Simulation summary

Cu monomer at a close-packed step on Rh(100) by transition-state theory on PBEsol (remark: the same calculation in r2SCAN+rVV10 missed its lab check on barriers) => Γ_edge per path for hops along the step foot at 25 °C 4900 s⁻¹, Γ_edge per path for hops along the step foot at 100 °C 320000 s⁻¹, Γ_edge per path for hops along the step foot at 250 °C 3.7e+07 s⁻¹, Γ_edge per path for hops along the step foot at 400 °C 5.1e+08 s⁻¹
(102) twin boundary in C54 TiSi2, with a the shortest axis and c the longest by RPBE (remark: not checked against measurements) => grain boundary energy per unit area 0.972 J/m^2
a-InGaZnO (In:Ga:Zn = 2:1:1), In atom (bonded to 5 O; 3.36 Å from the defect) at interstitial H (charge +1; as a hydroxyl; nearest metals Zn at 2.3 Å, In at 2.6 Å, In at 2.7 Å, In at 2.9 Å and In at 2.9 Å) by LAK on r2SCAN geometries (remark: such values missed their lab check, which had only other elements; a learned potential made the glass; the sign means little, as η is near 1) => C_Q(¹¹⁵In) -150 MHz
SnO2:Br (P42/mnm, 3.12% of the O sublattice, [Br] = 1.7×10²¹ cm⁻³), periodic array of neutral dopants, at the undoped r2SCAN lattice, site symmetry m by r2SCAN (remark: not checked against measurements; another form is close in energy, and other methods may prefer it) => strain along the c axis if the cell were allowed to relax 0.940 %, in-plane lattice strain (⊥ c) on relaxing the cell 1.429 %, dopant-induced linear strain normalized to dopant density 7.34 Å3, calculated strain-only band gap change ΔEg on doping -0.427 eV